Simulation summary

compound  symmetry  case  functional  volumetric mass density [g/cm^3]  mean nearest-neighbour distance [Å]  minimum first-shell coordination distance d_min of Co [Å]  longest Co bond length in the first coordination shell [Å]  average strain perpendicular to the loading direction [%]
Co1 Ru1 V6  Pm3̄  under uniaxial strain of +1% in the [001] direction  r2SCAN  7.454  2.395  2.610  2.636  -0.236